DFT results

Crystal	Space group	Method	Bulk modulus B$_0$ [GPa]
Al1 Mg4 Pd1	I422, No. 97	HSE06	60